First-principles data

C-type Y₂O₃, Ni-on-Y substitution, on the Y site with 6 O neighbours at a mean 2.28 Å, net spin 0 μB at charge +1 and 1 μB at charge 0 / HSE06 / configuration coordinate displacement ΔQ for the +1/0 transition 2.81 amu^½ Å / max. atomic displacement, +1/0 0.37 Å
fluorinated monoclinic HfO2(-111), with 18.3 F per nm², after adding 6.1 HF per nm², one impact of a neutral 50 eV Ar atom, incident along the normal, on a line that passes 1.12 Å from H 2.2 Å below the top and 0.58 Å from O 2.9 Å below the top, slab at 0 K / PBEsol molecular dynamics (remark: not checked against measurements; one trajectory, not a mean) / maximum depth d_max of Ar below the topmost host atom (negative above it) 3.85 Å / peak slab-atom recoil energy 22.52 eV
clean (110)-oriented InP surface, reaction Sb (adatom) + P (top layer) → Sb (top layer) + P (adatom) (an adatom's exchange into the top layer), 1.47 nm² cell / transition-state theory on r2SCAN+rVV10 (remark: not checked against measurements) / log10 of the rate coefficient for crossing the barrier, in s⁻¹, at 400 °C 5.5 / log10 of the rate coefficient for crossing the barrier, in s⁻¹, at 550 °C 6.9 / log10 of the rate coefficient for crossing the barrier, in s⁻¹, at 700 °C 7.8
gaseous GeMe3(OiPr), name: isopropoxytrimethylgermane / G0W0@ωB97X-D3(BJ)//ωB97X-D3(BJ) (remark: not checked against measurements) / binding energy of occupied level 13, counted from the highest, with levels of like energy grouped 22.2 eV / binding energy of occupied level 14, counted from the highest, with levels of like energy grouped 23.0 eV / binding energy of occupied level 15, counted from the highest, with levels of like energy grouped 24.3 eV / binding energy of occupied level 16, counted from the highest, with levels of like energy grouped 30.0 eV
Ti on W's site in free-standing monolayer WSSe (Janus 2H) / HSE06 (remark: such values missed their lab check) / (−/0) CTL above the VBM 0.85 eV / (−/0) CTL below the CBM 1.39 eV / CTL (0/-1) w.r.t. vacuum -4.96 eV / (2−/−) CTL above the VBM 1.81 eV / (2−/−) CTL below the CBM 0.43 eV / CTL (-1/-2) w.r.t. vacuum -4.01 eV
perovskite-type CaTiO₃ co-doped on the Ti sublattice with 1 Mg and 2 Nb per 8 formula units, lowest arrangement found, stress-free, space group P1, pseudocubic axes a ≤ b ≤ c / r2SCAN+rVV10 (remark: not checked against measurements; the cell is polar, so this may be a frozen ferroelectric's response; includes local shifts around the defects) / ionic polarization calculated from formal charges 4.8 μC/cm²
amorphous TeO2, reaction Te-O + H2O → Te-OH + H-O of one molecule with one Te-O bond, lowest found in a search over such bonds / PBE0-D3(BJ) on r2SCAN+rVV10 geometries (remark: the same calculation in r2SCAN+rVV10 missed its lab check on reaction energies; a learned potential made the glass; the attacked bond doesn't fully break) / ΔEr with respect to the isolated gas molecule and the empty glass host (exothermic if < 0) -0.67 eV
bare rutile TiO2(110), surface Ti atom (bonded to 5 O, and to O of the adsorbate; 1.0 Å below the adsorbate-free surface's top heavy atom) beside the adsorbed product of the step H2O → OH* + H* (H2O dissociates at a bond to H), coverage 0.87 per nm² / r2SCAN ΔSCF on r2SCAN+rVV10 geometries (remark: the product may have lower forms; less sure for a transition metal in a compound) / initial-state part of BE(Ti 2p3/2) − BE(substrate Ti 2p3/2) 0.04 eV
clean (110)-oriented GaAs surface, neutral Si atom on As's site, 1.35 nm² cell / RPBE//r2SCAN+rVV10 (remark: r2SCAN+rVV10 missed its lab check) / E_seg(6→surface), negative = favourable 0.33 eV / segregation energy, 6th atomic layer → 2nd atomic layer (negative = favourable) 0.02 eV / ΔE_seg from layer 6 to layer 3, negative when the atom prefers layer 3 0.04 eV / segregation energy to the 4th atomic layer from the 6th (negative = energetically favored) 0.00 eV
hexagonal La2O3 [P-3m1], F on O's site next to Zr on La's site, charge +1, spin 1/2, on the O site with 6 La at a mean 2.73 Å, about C1 symmetry, nucleus: La with 6 O at 2.32 to 2.66 Å and 1 F at 2.76 Å, 4.08 Å from the atom with the most spin / PBEsol on HSE06 geometries (remark: hardly checked against measurements for such a metal; the isotropic part lacks core polarization) / isotropic part of the ¹³⁹La hyperfine tensor 13.4 MHz / anisotropic ¹³⁹La hyperfine coupling constant b (A∥ = a + 2b) 0.81 MHz
amorphous Y2Si2O7, reaction Y-O + NH3 → Y-NH2 + H-O of one molecule with one Y-O bond, at one 2.37 Å bond picked as typical, with the attacked Y bonded to 7 O, and the leaving O to 1 Si and 2 Y at angles of 87° and 129° to the bond / r2SCAN+rVV10 (remark: this method missed its lab check on reaction energies; a learned potential made the glass; other bonds change too; the search is unsure in glasses with a metal; the attacked bond doesn't fully break) / reaction free energy ΔG (T = 25 °C, p = 1 bar for each gas) 2.44 eV / reaction free energy ΔG (T = 400 °C, p = 1 bar for each gas) 3.09 eV / reaction free energy ΔG (T = 900 °C, p = 1 bar for each gas) 3.92 eV
hydroxylated α-Al₂O₃(0001) with 15.3 bridging OH per nm², reaction O-H* + Pt(MeCp)Me3 → O-Pt(MeCp)Me2* + CH4 (first ligand exchange), 1.37 nm² cell / RPBE//r2SCAN+rVV10 (remark: r2SCAN+rVV10 missed its lab check on barriers) / activation energy from the adsorbed state 2.94 eV / E(TS) − E(separated reactants) 3.22 eV / reverse activation energy relative to the adsorbed products 1.97 eV / overall energy barrier including desorption (largest rise from any state to a subsequent one) 3.22 eV